Computed values

[r2SCAN molecular dynamics] GaP (gallium phosphide) (F-43m), recoil event initiated on the gallium sublattice, E_PKA = 27.1 eV, one run, T = 0 K, 144 atoms, CN = 4 (P), initial velocity along [-1 0.15 0.55], 46° off the PKA→bonded neighbor vector, impact parameter b = 1.1 Å to P 4.4 Å ahead: primary knock-on atom (PKA) kinetic energy E_k at a simulation time of 58.31 fs = 1.81 eV, primary knock-on atom (PKA) kinetic energy E_k at a simulation time of 85.65 fs = 1.61 eV, primary knock-on atom (PKA) kinetic energy E_k at a simulation time of 130.96 fs = 1.47 eV, primary knock-on atom (PKA) kinetic energy E_k at a simulation time of 196.35 fs = 0.49 eV, primary knock-on atom (PKA) kinetic energy E_k at a simulation time of 293.5 fs = 0.90 eV, primary knock-on atom (PKA) kinetic energy E_k at a simulation time of 436.8 fs = 0.03 eV